Compound, Space group, Method, Result
AgZn8Ga5, I-4, r2SCAN, hyperbolic spectral bandwidth Δ(ħω) 0.00 eV; average interband ε₂ between 800 and 2500 nm 91
zinc-blende CoO, -, r2SCAN+U, elastic stiffness constant C11 165 GPa; elastic stiffness constant C12 133 GPa; elastic stiffness constant C44 63.0 GPa